Simulation summary

crystal  system  method  remark  Bader charge of the attacked Nb [e]  Bader charge of the leaving O [e]  Bader charge of the molecule's attacking H [e]  Bader charge of the transferred H [e]
Nb2O5 in the amorphous state  reaction Nb-O + H2 → Nb-H + H-O of one molecule with one Nb-O bond, at one 1.88 Å bond picked for a low transition state and for a low product, with the attacked Nb bonded to 5 O, and the leaving O to 2 Nb at an angle of 99° to the bond, at the transition state  r²SCAN+rVV10  a learned potential made the glass; reducing the cations instead may be far more favourable; the attacked bond doesn't fully break  2.68  -1.12  -0.35  0.40